DFT results

compound, space group, case, method, electronic DOS in a window of about ±0.2 eV centered on the Fermi energy [states/eV per atom]
(10-10)-oriented AgAl surface, "R-3m, #166", 5.1 Å film, PBEsol, 0.431